First-principles data

At the r2SCAN ΔSCF on HSE06 geometries level, a Si atom (bonded to 3 Si at 2.35 to 2.39 Å; 0.0 Å from the defect's centre; 0.9 Å into the Si from the interface) at a Si dangling bond (backed by three Si, a centre of the Pb family) (charge -1; 0.9 Å into the Si from the interface) in a stack of SiO2 on (001) silicon (model 2) (remark: atoms' shifts narrowly missed their lab check; one small model of the interface; the frozen core made Si's shifts 12% too large in test molecules) shows a Si 2p CLS vs. the same atom with the defect absent of -1.59 eV.